Relaxed structures from a DFT study of the aqueous oxidation of the Si-Si bond of Si(OH)2-Si on an edge of a ten-atom cage cut from silicon and capped with H, as on a (100) face (a cluster model of silicon) by H2O2 with HF; 3 further explicit waters, its parts already together, multistep oxidation

They can include metastable forms and fragments. Learned potentials proposed many of the starting structures.

The reactants' complex (1 F, 25 H, 7 O and 10 Si atoms, singlet), relaxed in B3LYP-D4 in a continuum of water:
43
pbc="F F F"
O -0.74 0.205 -1.941
Si 0.076 -0.067 -0.515
O 1.607 -0.657 -0.794
Si 0.203 2.021 0.55
Si -1.976 2.744 1.03
Si -3.056 1.151 2.376
Si -1.842 0.886 4.369
Si 0.333 0.141 3.893
Si 1.411 1.728 2.539
Si 0.209 -1.926 2.785
Si -1.007 -1.686 0.793
Si -3.172 -0.913 1.261
O 1.593 0.644 -4.248
O 0.532 1.561 -3.923
F -1.479 -1.815 -3.44
O 0.728 -1.942 -4.247
O 3.231 1.064 -2.12
O 2.06 -2.974 -2.186
H -1.103 -0.569 -2.447
H 2.257 -0.046 -1.225
H 0.897 2.998 -0.339
H -2.734 2.934 -0.239
H -1.943 4.051 1.743
H -4.436 1.62 2.692
H -2.53 -0.099 5.25
H -1.782 2.185 5.095
H 1.093 -0.026 5.167
H 2.793 1.272 2.224
H 1.513 3.017 3.278
H -0.453 -2.922 3.674
H 1.579 -2.425 2.48
H -1.061 -2.983 0.056
H -3.937 -0.762 -0.007
H -3.893 -1.897 2.116
H 0.032 1.084 -3.206
H 2.26 0.81 -3.53
H 1.056 -1.004 -4.267
H -0.447 -1.897 -3.846
H 1.251 -2.391 -3.519
H 3.203 1.97 -1.77
H 4.174 0.847 -2.205
H 1.597 -3.72 -1.775
H 1.906 -2.207 -1.583

The products' complex (1 F, 25 H, 7 O and 10 Si atoms, singlet), relaxed in B3LYP-D4 in a continuum of water:
43
pbc="F F F"
O 1.481 -0.012 2.442
Si 1.427 -0.351 0.839
O 2.228 -1.749 0.49
Si 2.383 1.354 -0.433
Si 1.62 3.428 0.352
Si -0.672 3.726 -0.052
Si -1.003 3.632 -2.375
Si -0.447 1.495 -3.174
Si 1.801 1.008 -2.684
Si -1.945 -0.047 -2.23
Si -1.679 -0.043 0.1
Si -2.003 2.104 1.006
O -1.251 -3.694 -0.026
O -0.136 -0.553 0.399
F 1.97 -3.661 2.275
O -0.37 -3.495 2.469
O 0.914 -3.093 -1.591
O -0.687 -1.077 3.731
H 0.73 -0.346 2.993
H 2.208 -2.482 1.16
H 3.868 1.299 -0.306
H 2.356 4.522 -0.342
H 1.909 3.54 1.809
H -1.067 5.074 0.451
H -2.425 3.931 -2.705
H -0.154 4.662 -3.036
H -0.598 1.472 -4.659
H 2.096 -0.405 -3.054
H 2.65 1.883 -3.541
H -1.695 -1.412 -2.771
H -3.335 0.351 -2.589
H -2.618 -0.989 0.76
H -1.719 2.082 2.469
H -3.434 2.477 0.821
H -1.493 -4.613 -0.218
H -0.499 -3.489 -0.639
H 0.87 -3.593 2.382
H -0.745 -3.525 1.538
H -0.586 -2.615 2.865
H 0.71 -2.44 -2.279
H 1.457 -2.603 -0.933
H -1.491 -0.55 3.596
H -0.626 -1.203 4.692

An intermediate (1 F, 25 H, 7 O and 10 Si atoms, singlet), relaxed in B3LYP-D4 in a continuum of water:
43
pbc="F F F"
O -0.122 -2.219 0.21
Si -0.468 -0.755 -0.82
O -1.72 -1.609 -1.658
Si 1.655 -0.654 -1.838
Si 2.201 1.58 -2.3
Si 2.086 2.867 -0.34
Si 3.659 2.006 1.178
Si 3.122 -0.221 1.696
Si 3.222 -1.469 -0.292
Si 0.99 -0.219 2.683
Si -0.599 0.572 1.15
Si -0.029 2.797 0.682
O -1.283 0.624 -3.082
O -1.123 0.751 -1.633
F -3.96 -1.941 1.436
O -3.634 1.527 -0.997
O -4.098 -0.991 -0.802
O -1.849 -2.979 1.842
H 0.2 -3.01 -0.25
H -1.658 -2.576 -1.612
H 1.755 -1.464 -3.09
H 3.598 1.675 -2.818
H 1.313 2.156 -3.346
H 2.444 4.283 -0.655
H 3.672 2.828 2.421
H 5.025 2.075 0.583
H 4.124 -0.748 2.67
H 4.613 -1.365 -0.823
H 2.976 -2.91 -0.002
H 1.053 0.673 3.879
H 0.64 -1.58 3.179
H -1.952 0.531 1.782
H 0.062 3.588 1.945
H -1.044 3.467 -0.175
H -1.771 -0.22 -3.151
H -4.074 -1.361 0.18
H -1.539 -2.738 2.732
H -2.672 1.367 -1.196
H -3.649 2.049 -0.18
H -4.036 0.032 -0.787
H -3.213 -1.279 -1.21
H -2.806 -2.487 1.662
H -1.112 -2.655 1.146

An intermediate (1 F, 25 H, 7 O and 10 Si atoms, singlet), relaxed in B3LYP-D4 in a continuum of water:
43
pbc="F F F"
O -1.228 0.908 -1.733
Si -0.581 -0.542 -0.95
O -1.798 -1.493 -1.727
Si 1.552 -0.553 -1.953
Si 2.126 1.678 -2.393
Si 2.081 2.927 -0.403
Si 3.693 2.015 1.042
Si 3.13 -0.208 1.553
Si 3.115 -1.44 -0.445
Si 1.032 -0.204 2.609
Si -0.585 0.625 1.129
Si 0.005 2.853 0.696
O -0.093 -3.286 -0.543
O -0.21 -2.011 0.173
F -4.132 -1.89 1.39
O -3.705 1.619 -0.988
O -4.158 -0.881 -0.944
O -2.01 -2.779 1.887
H -1.344 0.828 -2.693
H -1.654 -2.45 -1.628
H 1.611 -1.325 -3.232
H 3.5 1.785 -2.964
H 1.193 2.272 -3.392
H 2.444 4.346 -0.696
H 3.77 2.817 2.296
H 5.038 2.062 0.399
H 4.16 -0.773 2.475
H 4.493 -1.436 -1.017
H 2.786 -2.866 -0.145
H 1.142 0.669 3.815
H 0.697 -1.571 3.097
H -1.923 0.597 1.794
H 0.154 3.616 1.971
H -1.033 3.556 -0.108
H 0.856 -3.489 -0.445
H -4.197 -1.249 -0.003
H -1.725 -2.51 2.776
H -2.746 1.485 -1.237
H -3.695 2.059 -0.124
H -4.09 0.152 -0.891
H -3.244 -1.178 -1.318
H -3.126 -2.291 1.631
H -1.301 -2.445 1.241
